trinickel aluminide in Pm3̄m, cubic, Ni lattice sites left vacant at random, 4% Ni-site defects, equivalent to 2.9 in every 100 lattice sites, spins initialized ferromagnetically by DFT (PBEsol) => typical Al–Al nearest-neighbor distance 3.48 Å, typical shortest Al–Ni distance for each Al atom 2.46 Å, typical Ni–Ni nearest-neighbor distance 2.47 Å